Computed values

ordered Ta0.5Nb0.5Co3 [Fm-3m, #225]; r2SCAN+rVV10; formation energy: -0.05 eV/atom
TiCoCuIn [F-43m]; OFR2; formation energy: -0.17 eV/atom
CdSiAsN [I212121, #24]; DFT-HSE06 (remark: doubtful: it includes the strain energy of another functional's geometry); formation energy: -0.21 eV/atom
CoPd3Si8 [Cmmm, #65]; optB86b-vdW; formation energy: -0.25 eV/atom